First-principles data

formula & symmetry & system & functional & remark & result \\
\hline
TlTmS2 & R-3m & (10-110) surface, ending in S over TlTm, from the bulk band edges & HSE06 & 4f levels left out & electron affinity χ 3.06 eV \\
GaSeS (37.5% S) & No. 194 & randomly mixed alloy & HSE06 & - & theoretical band gap including spin-orbit coupling 2.08 eV; theoretical minimum direct band gap 2.20 eV; theoretical bowing constant of the band gap -0.01 eV \\
Ag2CuVTe4 & P-42m & (100) surface, ending in half a plane of Ag over 2 Te, from the bulk band edges & HSE06 & - & electron affinity χ 3.27 eV \\
orpiment (As2S3) & P21/c & Cr on As's site, site 4e at 0.38 0.18 0.01 & HSE06 & - & (+/0) thermodynamic transition level above the valence band edge 0.07 eV; donor ionization energy (+/0) 2.65 eV; acceptor ionization energy (0/−) 1.74 eV; (0/−) thermodynamic transition level below the conduction band edge 0.98 eV \\
yttrium borate & No. 63 & neutral B vacancy, 4c site (0, 0.42, 0.25), under B-rich conditions & r2SCAN & - & energy of formation with atoms fixed at their unrelaxed positions 11.42 eV; total moment difference (final − initial) 1 μ_B \\
Mg$_{3}$MoN$_{4}$ & No. 31 & Mo vacancy & r2SCAN with HSE06 band edges & further charges may be stable & (3+/2+) thermodynamic transition level above the valence band edge 0.08 eV; (3+/2+) thermodynamic transition level below the conduction band edge 4.18 eV; (2+/+) thermodynamic transition level above the valence band edge 2.01 eV; (2+/+) thermodynamic transition level below the conduction band edge 2.25 eV; (+/0) thermodynamic transition level above the valence band edge 2.70 eV; donor ionization energy (+/0) 1.56 eV \\
Sc$_{6}$N$_{5}$ & No. 12 & (10$\bar{1}$) slab, outermost layer Sc, subsurface Sc$_{4}$N$_{5}$ & r2SCAN & - & half the trace of the surface stress tensor (tensile positive) 2.8 N/m \\
Ge5Te4S & Imm2 & (010) surface, ending in GeTe over Te & r2SCAN+rVV10 & - & half the trace of the surface stress tensor (tensile positive) -0.3 N/m \\
monoclinic lanthanum tantalate & No. 14 & O interstitial & r2SCAN with HSE06 band edges & further charges may be stable & (4+/2+) thermodynamic transition level above the valence band edge 0.77 eV; (4+/2+) thermodynamic transition level below the conduction band edge 4.25 eV; (2+/+) thermodynamic transition level above the valence band edge 0.90 eV; (2+/+) thermodynamic transition level below the conduction band edge 4.13 eV; (+/0) thermodynamic transition level above the valence band edge 0.94 eV; donor ionization energy (+/0) 4.09 eV \\
KNa$_{2}$O(OH) & No. 107 & Cl at the O position, Wyck. 2a, frac. coords. 0 0 0.36, most defect-favoring growth limit & r2SCAN with HSE06 band edges & - & formation energy at the VBM for charge state +1 -1.29 eV; formation energy at the VBM for charge state 0 2.51 eV; formation energy at the VBM for charge state -1 6.51 eV \\
bixbyite indium sesquioxide & - & complex formed by C at the O position and Ga at the In position & HSE06 & C_O–Ga_In(+6) may not be converged; C_O(+6) may not be converged & complex binding energy (C$_{\mathrm{O}}^{••••••}$ + Ga$_{\mathrm{In}}^{×}$ → (C$_{\mathrm{O}}$–Ga$_{\mathrm{In}}$)$^{••••••}$, energy released on pairing) 1.56 eV \\
Cu$_{2}$GaBS$_{4}$ & No. 82 & S on the B site & r2SCAN with HSE06 band edges & - & unpaired electron count at charge +1 0.00; unpaired electron count at charge 0 1; unpaired electron count at charge -1 0.00; unpaired electron count at charge -2 1; unpaired electron count at charge -3 0.00 \\
BaSrMgAsP & No. 36 & (100) slab, outermost layer BaSrMgAsP, subsurface BaSrMgAsP & r2SCAN+rVV10 & - & γ$_{surf}$ 1.05 J/m2 \\
lanthanum monogermanide & No. 63 & (100) slab, outermost layer LaGe, subsurface LaGe & r2SCAN & - & γ$_{surf}$ 1.32 J/m2 \\
La2Ni2SbAs & P-6m2 & (10-12) surface, ending in NiSb over La and, on the other side, ending in NiAs over La & r2SCAN & - & γ$_{avg}$ 0.96 J/m2; azimuthally averaged mean surface stress (tensile > 0) 0.8 N/m \\
BiSbTe3 & P2/m & F on Te's site, site 1e at 0.5 0.5 0, in the growth that favours it most & r2SCAN+rVV10 with HSE06 band edges & - & formation energy at the VBM for charge state +1 0.93 eV; formation energy at the VBM for charge state -1 1.81 eV \\
Gd$_{2}$SnI$_{2}$ & No. 164 & - & HSE06 & - & theoretical bandgap in the monolayer limit 0.33 eV \\
LiNbO3-type lithium tantalate & - & Li diffusing interstitially, ion charge: 1, path: the easiest & r2SCAN on a learned potential's paths & - & barrier height for migration 0.80 eV \\
Zn$_{4}$Se$_{3}$S & No. 215 & - & r2SCAN & - & V/N 21.9 Å³ per atom \\
Zn$_{2}$TeSe & No. 8 & Zn vacancy, 2a (0, 0, 0) & r2SCAN+rVV10 with HSE06 band edges & further charges may be stable & (0/2−) thermodynamic transition level above the valence band edge 0.23 eV; (0/2−) thermodynamic transition level below the conduction band edge 1.88 eV \\
2H-tungsten diselenide & - & W interstitial, defect formation energy minimized over growth conditions & r2SCAN+rVV10 with HSE06 band edges & - & formation energy at the VBM for charge state +4 5.74 eV; formation energy at the VBM for charge state +3 4.79 eV; formation energy at the VBM for charge state +1 5.77 eV; formation energy at the VBM for charge state -1 7.50 eV; formation energy at the VBM for charge state -2 8.76 eV \\
PbGd2Br2 & P-3m1 & - & r2SCAN+rVV10 & - & area-normalized exfoliation energy 13.0 meV/Å²; E$_{exfol}$/atom 43 meV/atom; ionization potential (IP) of the isolated layer 4.05 eV \\
Sc6RhTe2 & P-62m & (0001) surface, ending in Sc3Rh over Sc3Te2 & r2SCAN & - & E$_{vac}$ − E$_{F}$ 3.36 eV \\
Y$_{3}$ScAg$_{4}$ & No. 123 & (110) slab, outermost layer Y$_{3}$ScAg$_{4}$, subsurface Y$_{3}$ScAg$_{4}$ & r2SCAN & - & half the trace of the surface stress tensor (tensile positive) 1.0 N/m \\
Sr$_{2}$ZnO$_{3}$ & No. 62 & Li at the Sr position, multiplicity 4, Wyckoff letter c, fractional position 0.22, 0.25, 0.95 & r2SCAN with HSE06 band edges & further charges may be stable & acceptor ionization energy (0/−) 0.94 eV; (0/−) thermodynamic transition level below the conduction band edge 3.35 eV \\
Ca$_{5}$Ga$_{6}$O$_{14}$ & No. 36 & O interstitial, defect formation energy minimized over growth conditions & r2SCAN with HSE06 band edges & - & midgap formation energy 2.09 eV \\
SrCa2Se3 & P-3m1 & Sr on Ca's site, in the growth that favours it most & r2SCAN+rVV10 with HSE06 band edges & - & midgap formation energy 0.08 eV \\
B-Ta2O5 & C2/c & (100) surface, ending in O over Ta & r2SCAN & - & γ$_{surf}$ 1.02 J/m2 \\
Na$_{6}$(PO$_{4}$)$_{2}$·H$_{2}$O & No. 15 & (110) slab, outermost layer half a layer of O, subsurface half a layer of O and H & r2SCAN & - & shift of the outer O atoms toward the vacuum, relative to the slab midplane -0.34 angstrom \\
Hg$_{0.879}$Pb$_{0.121}$Te & No. 216 & randomly mixed alloy & r2SCAN+rVV10 & The cell didn't keep the structure that is given, since its atoms moved up to 1.2 Å from their sites and it was strained by 5%, so its values are those of a distorted form; The semilocal gap was 0.21 eV narrower at other k-points than at the end members' valleys, so the gap is too wide by about that & mixing enthalpy 5.1 meV/atom; regular-solution interaction parameter 0.096 eV per shared site; density 7.94 g/cm^3; volume expansion relative to Vegard's rule -4.3 % \\
C$_{9}$H$_{7}$NO$_{4}$Zn & No. 15 & F at the O position, 8f (0.06, 0.1, 0.57), at equilibrium with the competing phases the host would decompose into & r2SCAN+rVV10 with HSE06 band edges & - & midgap formation energy 1.65 eV \\
cuspidine (Ca$_{4}$Si$_{2}$O$_{7}$F$_{2}$) & - & H in an interstitial position & HSE06 & - & (+/−) thermodynamic transition level above the valence band edge 4.25 eV; (+/−) thermodynamic transition level below the conduction band edge 2.20 eV \\